First-principles data

Formula  Symmetry  Theory  Result
Sr3AlP3  Pnma, No. 62  r²SCAN + SOC  valence spin splitting 0.00 meV; valence spin splitting coefficient α 0.00 eV Å; conduction spin splitting 0.00 meV; conduction spin splitting coefficient α 0.00 eV Å
K2SrAsS4  P1, No. 1  r²SCAN + SOC  valence spin splitting 10 meV; conduction spin splitting 5 meV
C12H11BrO2  P21  r²SCAN + SOC  valence spin splitting 0.00 meV; conduction spin splitting 0.00 meV
YSc3S6  P21/m, No. 11  r²SCAN + SOC  valence spin splitting 0.00 meV; valence spin splitting coefficient α 0.00 eV Å; conduction spin splitting 0.00 meV; conduction spin splitting coefficient α 0.00 eV Å
BaPdCl6  C2/c, No. 15  r²SCAN + SOC  valence spin splitting 0.00 meV; valence spin splitting coefficient α 0.00 eV Å; conduction spin splitting 0.00 meV; conduction spin splitting coefficient α 0.00 eV Å
C28H22N4  P-1, No. 2  r²SCAN + SOC  valence spin splitting 0.00 meV; valence spin splitting coefficient α 0.00 eV Å; conduction spin splitting 0.00 meV; conduction spin splitting coefficient α 0.00 eV Å
RbLiCaBr4  P21/m, No. 11  r²SCAN + SOC  valence spin splitting 0.00 meV; valence spin splitting coefficient α 0.00 eV Å; conduction spin splitting 0.00 meV; conduction spin splitting coefficient α 0.00 eV Å
Ga3O3N  Pm, No. 6  r²SCAN + SOC  valence spin splitting 0.00 meV; conduction spin splitting 0.00 meV